DFT results

## Cs2PtH4 (P42/mnm)
r2SCAN meta-GGA results
Cs phonon band center: 52 cm⁻¹
Pt phonon band center: 75 cm⁻¹
H phonon band center: 1066 cm⁻¹

## Mg<sub>2</sub>RuH<sub>4</sub> (Cmcm), T/K = 300
r2SCAN meta-GGA results
frequency at 50% cumulative lattice thermal conductivity for 100 nm grains: 95 cm⁻¹
frequency at 90% cumulative lattice thermal conductivity for 100 nm grains: 230 cm⁻¹